Crystal, Symmetry, Case, Functional, Remark, Result
Ru5Rh, C2/m, -1.2% biaxial strain in the (001) plane, DFT-r2SCAN, -, mean density of states in a window of roughly ±0.4 eV centred on EF 0.834 states/eV per atom; direction-averaged in-plane stress σip (positive for tension) -8.037 GPa
Ge4SeTe3, "Cm, monoclinic", -, PET-MAD-S 1.6 (machine-learned potential), -, volume 27.0 Å^3/atom
HfTi2Ga4, "Immm, orthorhombic", -, DFT-r2SCAN, -, volume 16.4 Å^3/atom
Zn7S3SeTe3, R3m, -, DFT-r2SCAN, -, calculated band gap Eg 0.00 eV
α-quartz SiO2, P3121, -, DFT-r2SCAN, -, energy relative to the P6222 phase -8.22 meV/atom
COSe, "R3m, rhombohedral", -, GLLB-SC, doubtful, conduction-band effective mass 2.74 mₑ
LiNbIrAl, "P-42m, tetragonal", -, DFT-r2SCAN, -, mean density of states in a window of roughly ±0.4 eV centred on EF 0.197 states/eV per atom
TaTi2SiC4, "P3m1, trigonal", biaxially strained by -3% in the (10-10) plane, DFT-r2SCAN, -, unit cell dimension c 10.55 Å; ρ 5.968 g/cm³; avg. NN distance rNN 1.953 Å; smallest first-neighbour distance of carbon 1.852 Å; longest C–neighbour distance in the first coordination sphere 2.098 Å; out-of-plane strain ε⊥ for the (10-10) orientation 2.705 %